DFT results

## tetragonal Ga4MgAgLa [P4/mmm, No. 123]
LDA results
E_form: -0.31 eV/atom

## MgAuF4 [P21/c]
MS1 results
E_form: -2.05 eV/atom

## rhombohedral PbIn2CdO6 [R-3, No. 148]
PBEsol results
E_form: -1.24 eV/atom

## orthorhombic HfSiGe2O8 [Pmmm, No. 47]
r2SCAN results
E_form: -2.40 eV/atom

## rhombohedral ZrHf2CN [R3m, No. 160]
vdW-DF-cx results
remark: doubtful: it includes the strain energy of another functional's geometry
E_form: -1.34 eV/atom

## In2Al4AsSb5 [P3m1]
HSE06 results
E_form: -0.28 eV/atom

## delafossite ScCuO2 [R-3m]
RPA@r2SCAN results
E_form: -2.64 eV/atom

## AgHg2GaSe4 [I-42m]
PET-OMAD-S (machine-learned potential) results
E_form: -0.30 eV/atom

## MgCd3STe3 [P3m1]
HSE06 results
E_form: -0.76 eV/atom

## Ba3WO6 [R-3]
r2SCAN results
E_form: -2.87 eV/atom

## Sc5Al3N8 [Pmmm]
OFR2 results
E_form: -1.75 eV/atom

## orthorhombic Ga3In2P4As [Imm2, No. 44]
PBEsol results
E_form: -0.30 eV/atom

## monoclinic ZnHgCdSnS4 [Pm, No. 6]
BEEF-vdW results
E_form: -0.47 eV/atom

## tetragonal ZrHfN2O [I4mm, No. 107]
MACE-MPA-0 (machine-learned potential) results
E_form: -2.21 eV/atom

## tetragonal NiHf3 [P4/mmm, No. 123]
MACE-MPA-0 (machine-learned potential) results
E_form: -0.21 eV/atom

## tetragonal YSm2Cd [P4mm, No. 99]
PET-OMat-S (machine-learned potential) results
E_form: -0.17 eV/atom